Formula & System & Method & Remark & Core-level Co 2p3/2 binding-energy shift (relative to the substrate's own line) [eV] \\
\hline
clean Co(0001) & surface Co atom (bonded to H and 9 Co; level with the adsorbate-free surface's top heavy atom; one of 6 alike) beside reacted AsH3 (split into As (on Co) and 3 × H (on Co)), areal coverage of 1.19 per square nanometer & PBEsol ΔSCF on r²SCAN+rVV10 geometries & its lab check passed, but had no case like this; other products may be lower; about the mean of a spin-split line & -0.17 \\